Q: What does PBE give for a (100)-oriented surface of strontium titanium tin oxide (Sr2TiSnO6) in I4/m (film thickness 8.4 Å)?
A: The ionization potential (IP) is 6.1 eV.

Task: estimate the HSEsol result for a (111)-oriented surface of potassium sulfide (K2S) in Fm-3m (film thickness 4.3 Å).
Answer: ionization potential (IP) 3.8 eV

Task: estimate the PBEsol result for the (10-11) surface of CaZn2As2 in P-3m1 (9.7 Å film).
Answer: ionization potential (IP) 4.7 eV

Q: What does PBE give for a thin film exposing the (11-20) face of ordered Cs0.5Rb0.5I (t_film ≈ 11 Å, surface ∥ parent {110}_cubic)?
A: The ionization potential (IP) is 5.2 eV.

Q: What does PBE give for a (11-20)-oriented surface of InAlNSb in R3m (film thickness 3.9 Å)?
A: The ionization potential (IP) is 5.2 eV.

Q: What does PBE+D3(BJ) give for a sheet of CdI2 in R3m (1 layer)?
A: The ionization potential (IP) is 6.3 eV.

In the lab, ZnS (phase not stated) shows an ionisation energy of 7.5 eV.
Q: What does PBE give for a (11-20)-oriented surface of 15R-ZnS (film thickness 5.8 Å)?
A: The ionization potential (IP) is 6.2 eV.

Q: What does PBE+D3(BJ) give for a sheet of WMoS3Se in Pm (2 layers) (remark: doubtful)?
A: The ionization potential (IP) is 5.5 eV.

Q: What does rSCAN give for an ultrathin sheet of TiPtSe2Te2 (remark: doubtful)?
A: The ionization potential (IP) is 5.0 eV.

Q: What does PBE0@PBE give for an ultrathin sheet of ordered Hf0.5Zr0.5S2 in C2/m (2 ML)?
A: The ionization potential (IP) is 7.2 eV.

Task: estimate the PBEsol result for the (11-20) surface of InAlPAs in R3m (4.1 Å film).
Answer: ionization potential (IP) 5.6 eV

Q: What does r2SCAN give for a (100)-oriented surface of Cs2TiBrICl4 in I4mm (film thickness 14.8 Å)?
A: The ionization potential (IP) is 6.4 eV.

Q: What does HSE06@PBE give for a (100)-oriented surface of silver lithium sulfide (AgLiS) in Cmcm (film thickness 6.8 Å)?
A: The ionization potential (IP) is 5.7 eV.

Q: What does r2SCAN give for a (0001)-oriented surface of alpha-quartz BeF2 (film thickness 10.4 Å)?
A: The ionization potential (IP) is 10.2 eV.

Task: estimate the LDA result for an ultrathin sheet of W3MoS6Se2 in Cm (2 ML) (remark: doubtful).
Answer: ionization potential (IP) 5.8 eV

Task: estimate the HSE06@PBE result for an ultrathin sheet of rhombohedral Bi2Se3 (2 ML).
Answer: ionization potential (IP) 5.9 eV